Nb4Pt5Pd (space group P4/mmm)
functional: PET-MAD-S 1.6 (machine-learned potential)
elastic stiffness c44: 112.8 GPa
isotropic Poisson ratio (VRH): 0.294
vL (polycrystal): 4.716 km s⁻¹
transverse sound velocity vt of the polycrystalline aggregate: 2.546 km s⁻¹
Debye temperature from elastic constants: 335.4 K

Sc4FePd (space group P4/mmm)
functional: PET-OMat-S (machine-learned potential)
elastic stiffness c44: 33.58 GPa
isotropic Poisson ratio (VRH): 0.303
vL (polycrystal): 4.754 km s⁻¹
transverse sound velocity vt of the polycrystalline aggregate: 2.526 km s⁻¹
Debye temperature from elastic constants: 310.6 K

CsCrSO6 (space group P312)
functional: PET-OMat-S (machine-learned potential)
elastic stiffness c44: 12.00 GPa
isotropic Poisson ratio (VRH): 0.339
vL (polycrystal): 4.778 km s⁻¹
transverse sound velocity vt of the polycrystalline aggregate: 2.360 km s⁻¹
Debye temperature from elastic constants: 319.4 K

InGa2Al3P6 (space group P3m1)
functional: GFN1-xTB (tight binding)
elastic stiffness c44: 27.59 GPa
isotropic Poisson ratio (VRH): 0.296
estimated Vickers hardness (empirical correlation): 5.050 GPa
vL (polycrystal): 5.993 km s⁻¹
transverse sound velocity vt of the polycrystalline aggregate: 3.227 km s⁻¹
Debye temperature from elastic constants: 380.2 K

Fe6IrGa (space group R-3m)
functional: PET-OMat-S (machine-learned potential)
elastic stiffness c44: 54.05 GPa
isotropic Poisson ratio (VRH): 0.303
vL (polycrystal): 4.770 km s⁻¹
transverse sound velocity vt of the polycrystalline aggregate: 2.537 km s⁻¹
Debye temperature from elastic constants: 364.9 K

TlCuSe (space group P6_3/mmc)
functional: BEEF-vdW
remark: doubtful: differences from other cells or methods may come from unequal k-meshes, smearings or other settings
elastic stiffness c44: 13.91 GPa

ZrNi2Cu (space group I4/mmm)
functional: SevenNet-0 (machine-learned potential)
elastic stiffness c44: 33.45 GPa
isotropic Poisson ratio (VRH): 0.409
vL (polycrystal): 4.860 km s⁻¹
transverse sound velocity vt of the polycrystalline aggregate: 1.907 km s⁻¹
Debye temperature from elastic constants: 269.8 K

L12 TiIr3 (space group Pm-3m), at 2 GPa
functional: r²SCAN
elastic stiffness c44: 254.7 GPa
isotropic Poisson ratio (VRH): 0.259
vL (polycrystal): 5.642 km s⁻¹
transverse sound velocity vt of the polycrystalline aggregate: 3.220 km s⁻¹
Debye temperature from elastic constants: 440.0 K